When Ti6Ga2N (space group No. 225) is calculated with DFT (r2SCAN) (remark: the magnetic order is undecided), the maximum local magnetic moment is 0.09 μB, the magnetic polarization J is 0.09 T, the absolute DOS spin polarization at EF is 82 % and the magnetic energy difference ΔE = E_other − EFM (lowest-energy other order) is 2.9 meV per magnetic atom.
When ZrTi4N (space group C2/c) is calculated with DFT (r2SCAN), the formation energy is -0.7 eV per atom.
When an I41/amd TiO2(101)/F-43m ZnTe(110) stack is calculated with r²SCAN+rVV10 with HSE06 band edges, the valence band offset of TiO2 with respect to ZnTe is -3.08 eV and the conduction band offset of TiO2 with respect to ZnTe is -1.52 eV.
We ran r²SCAN+rVV10 with HSE06 band edges on Fm-3m Rh2P(110)/Fm-3m NaCl(110), lattice match 3 (remark: this method failed a lab check: a barrier's change between two metals on one substrate) and found that its electron injection barrier is 2.33 eV and its hole injection barrier is 4.36 eV.
When Pm-3m SrTiO3(110) on F-43m ZnSe(110) is calculated with r²SCAN+rVV10 with HSE06 band edges, the valence band offset of SrTiO3 with respect to ZnSe is -2.52 eV and the conduction band offset of SrTiO3 with respect to ZnSe is -1.53 eV.
We ran r²SCAN+rVV10 on Zr3Te (space group No. 38) (partner: sapphire(0001)) and found that its r2SCAN+rVV10 work of adhesion Wad with α-Al₂O₃(0001) is 0.34 J m-2 and its W_adh/(2γ_film) on a sapphire(0001) substrate calculated with r²SCAN+rVV10 is 0.31.
When Pca21 ZrO2(100) on an I4/mmm Rb2CaH4(001) substrate is calculated with r²SCAN+rVV10, the work of separation (WoS) is 0.530 J m-2, the d_min (film–substrate) is 1.97 Å and the interface dipole potential step ΔV is 2.55 eV.
When a Fm-3m PbF2(110)/F-43m GaAs(110) stack is calculated with r²SCAN+rVV10 with HSE06 band edges, the valence band offset of PbF2 with respect to GaAs is -3.35 eV and the conduction band offset of PbF2 with respect to GaAs is 0.776 eV.